Calculations on BeSnAsP (Cc) with HSE06 hybrid DFT yield a p-type Fermi surface complexity factor calculated with the HSE06 hybrid functional of 1.2, a smallest eigenvalue of the HSE06 hole effective mass tensor of 0.15 mₑ, a HSE06 hole effective mass along the heaviest direction of 0.80 mₑ, a smallest HSE06 direct gap between the top two valence bands near the band edge of 0.09 eV, an assured p-type complexity factor at the HSE06 level of 1.2 and an assured hole density-of-states effective mass (HSE06) of 0.34 mₑ.
Calculations on orthorhombic silicon monophosphide (Cmc21, no. 36) with HSE06 hybrid DFT yield a p-type Fermi surface complexity factor calculated with the HSE06 hybrid functional of 1.7, a smallest eigenvalue of the HSE06 hole effective mass tensor of 0.71 mₑ, a HSE06 hole effective mass along the heaviest direction of 1.78 mₑ, a smallest HSE06 direct gap between the top two valence bands near the band edge of 0.31 eV, an assured p-type complexity factor at the HSE06 level of 1.7 and an assured hole density-of-states effective mass (HSE06) of 1.64 mₑ.
With HSE06 hybrid DFT, we obtain for tetragonal yttrium oxide fluoride (P4/nmm, no. 129) a p-type Fermi surface complexity factor calculated with the HSE06 hybrid functional of 11.2, a smallest eigenvalue of the HSE06 hole effective mass tensor of 1.18 mₑ, a HSE06 hole effective mass along the heaviest direction of 31.84 mₑ, a smallest HSE06 direct gap between the top two valence bands near the band edge of 0.60 eV, an assured p-type complexity factor at the HSE06 level of 8.9 and an assured hole density-of-states effective mass (HSE06) of 6.67 mₑ.
Calculations on Sr2AgTaO6 (P21/m, no. 11) with HSE06 hybrid DFT yield a p-type Fermi surface complexity factor calculated with the HSE06 hybrid functional of 5.9, a smallest eigenvalue of the HSE06 hole effective mass tensor of 0.47 mₑ, a HSE06 hole effective mass along the heaviest direction of 10.77 mₑ, a smallest HSE06 direct gap between the top two valence bands near the band edge of 0.00 eV, an assured p-type complexity factor at the HSE06 level of 4.7 and an assured hole density-of-states effective mass (HSE06) of 3.10 mₑ.
With HSE06 hybrid DFT, we obtain for Zn2Si2AsP3 (C2, no. 5) a p-type Fermi surface complexity factor calculated with the HSE06 hybrid functional of 1.1, a smallest eigenvalue of the HSE06 hole effective mass tensor of 0.27 mₑ, a HSE06 hole effective mass along the heaviest direction of 0.78 mₑ, a smallest HSE06 direct gap between the top two valence bands near the band edge of 0.06 eV, an assured p-type complexity factor at the HSE06 level of 1.1 and an assured hole density-of-states effective mass (HSE06) of 0.46 mₑ.
Calculations on Ga8O5(BO4)(BO3)3 (Cm) with HSE06 hybrid DFT yield a p-type Fermi surface complexity factor calculated with the HSE06 hybrid functional of 0.3, a smallest eigenvalue of the HSE06 hole effective mass tensor of 14.62 mₑ, a smallest HSE06 direct gap between the top two valence bands near the band edge of 0.45 eV, an assured p-type complexity factor at the HSE06 level of 0.3 and an assured hole density-of-states effective mass (HSE06) of 8.68 mₑ.
Calculations on β-dimagnesium diphosphate with HSE06 hybrid DFT yield a p-type Fermi surface complexity factor calculated with the HSE06 hybrid functional of 1.3, a smallest eigenvalue of the HSE06 hole effective mass tensor of 1.60 mₑ, a HSE06 hole effective mass along the heaviest direction of 10.36 mₑ, a smallest HSE06 direct gap between the top two valence bands near the band edge of 0.22 eV, an assured p-type complexity factor at the HSE06 level of 1.3 and an assured hole density-of-states effective mass (HSE06) of 2.60 mₑ.